DFT results

When Cu4O4TeS (P4/mmm) is calculated with r²SCAN+rVV10, the V/N is 13.1 Å3/atom.
When Sr3PtTe4 (C2/m) is calculated with DFT-r2SCAN, the V/N is 34.5 Å3/atom.
When Cu5Fe3 (I4/mmm) is calculated with DFT-r2SCAN, the V/N is 11.8 Å3/atom.
When SbI2F (P-1) is calculated with r²SCAN+rVV10, the V/N is 34.6 Å3/atom.
When Al3NiNb2 (P63/mmc) is calculated with DFT-r2SCAN, the V/N is 14.8 Å3/atom.
When Zn6O5 (P-1) is calculated with DFT-r2SCAN, the V/N is 12.3 Å3/atom.
We ran DFT-r2SCAN on Mn2NiLaN3 (I4/mmm) and found that its V/N is 12.3 Å3/atom.
When LiAlB4C4 (C2/m) is calculated with DFT-r2SCAN, the V/N is 8.9 Å3/atom.